Simulation summary

Al₂Be₂C₇Zr₄ in P3̄m1, no. 164
functional: r2SCAN
density ρ: 4.90 g cm⁻³
E_compound − E_competing phases: 260 meV per atom
atomisation energy per atom: 6.46 eV per atom
DOS at EF: 0.15 per eV per atom